First-principles data

At the rev-vdW-DF2 level, the reaction RuCl2(CO)3* → RuCl(CO)3* + Cl* on Al-terminated RuAl(100) precovered with 14.9 Al per nm² (1.07 nm² cell) (remark: the layer is metastable; a lower path, on which other bonds change too, may exist) shows a Ru-Cl bond length in the transition state (breaking bond) of 4.23 angstrom, a magnitude of the imaginary vibrational wavenumber at the saddle point, slab kept rigid of 71 cm^-1, a net QTAIM charge on the adsorbate in the transition state of -7.64 e and a zero-point energy correction to the forward activation energy of -0.02 eV.